Task: estimate the DFT-PBEsol result for InP (indium phosphide) (F-43m, No. 216) (relaxed [100] tensile loading at a fixed hydrostatic pressure of 4 GPa, with the pressurized crystal as the stress and strain reference) (remark: not checked against measurements; in r2SCAN an instability sets in before the peak).
Answer: theoretical tensile strength, taken at the first true-stress peak 19.6 GPa and engineering strain at the peak of the tensile stress–strain curve 30 %

Task: estimate the r2SCAN+rVV10 result for the reaction MoCl5 → MoCl4* + Cl* at a full inhibitor layer of trichloro(propyl)silane (bound by Si(nPr)Cl3 → SiC3H7* + 3 Cl*; 2.0 per nm²), less one molecule per cell, on bare Mo(110) (1.54 nm² cell) (remark: not checked against measurements; the inhibitors move aside, over an unknown barrier; the reference layer relaxed to a lower form).
Answer: energy of the adsorbed products relative to the separated reactants -5.78 eV